Calculated properties

Formula; Space group; System; Method; Remark; Result
FrLiPo; P4/nmm; Na substituting for Li, 1 in 8; HSE; -; "calculated largest E_g near the Fermi energy 1.812 eV; calculated E_gap (HOMO-LUMO) 1.812 eV"
Co2PtCu5; Cmmm; Zn substituting for Co (next to 2 Co and 10 Cu), 1 in 8; HSEsol; doubtful; total spin moment m_s of the cell 14.14 μ_B
monoclinic HfZrS₂Se₂; C2/m, monoclinic; two-dimensional structure, 5 layers thick; r2SCAN+D3(BJ); -; "nearest-neighbor distance averaged over all atoms 2.584 Å; thickness excluding van der Waals radii 27.47 Å; average interlayer spacing 6.073 Å"
RuB; -; film with its surfaces parallel to the (112̄0) planes, ≈7 Å thick, Ru → Fe substitution at the outermost Ru sites; GGA-PBEsol; -; net magnetic moment μ 0.36 μB per atom
(001) orthorhombic IrAl₃ surface; Cmcm, orthorhombic; 12.7 Å slab; GGA-PBEsol; -; surface formation energy 2.01 J/m²
tetragonal IrZnGa₄; I4/mcm, tetragonal; neutral Zn_Ga, 24-atom supercell, elemental reference states; r2SCAN+SOC; -; formation energy E_f 0.29 eV
hexagonal Ti₃FePd₁₂; P6̄m2, hexagonal; neutral Va_Pd (next to 2 Fe, 8 Pd and 2 Ti), 48-atom supercell, elemental reference states; r²SCAN; doubtful: it includes the strain energy of another functional's geometry; formation energy E_f 1.75 eV
chalcopyrite CuGaTe₂; -; Pt_Ga, 1 in every 8 substituted; r2SCAN+SOC; doubtful: it includes the strain energy of another functional's geometry; substitution energy E_sub 1.27 eV
trigonal Cd₇ZnSe₅Te₃; P3m1, trigonal; neutral Oᵢ, 48-atom supercell, elemental reference states; r²SCAN; -; formation energy E_f -0.13 eV
monoclinic HfPtS₃Se; Pm, monoclinic; two-dimensional structure, number of layers: 1; GLLB-SC; -; electron effective mass m* 0.39 m_e
NaAcPb2S4; I4/mmm; -; HSEsol; -; calculated energy gap 1.32 eV
hexagonal Ti₄AlSiN₂; P6̄m2, hexagonal; -; r²SCAN; -; average volume per atom 12.7 Å³ per atom
trigonal TiPt₄S₄Se₆; P3m1, trigonal; -; vdW-DF-cx; -; electronic density of states near the Fermi level (within about 0.4 eV) 0.250 states/eV per atom
HfSe2; R-3m; sheet, 2 layers; LDA; -; E_vac − E_CBM 5.38 eV
chalcopyrite AgAlSe₂; I4̄2d, tetragonal; Zn_Ag, 1 in every 10 substituted; optB86b-vdW; doubtful: it includes the strain energy of another functional's geometry; substitution energy E_sub 0.52 eV
hexagonal ZnIn₂S₄; P6₃mc, hexagonal; two-dimensional structure, number of layers: 1; rev-vdW-DF2; doubtful; work function 6.68 eV